Simulation summary

* La3YO6 (Cm), N substituting for O (site 5 of 6), 16.7% N: PBE net spin moment of the cell 1 μB, largest spin moment on one atom 0.699 μB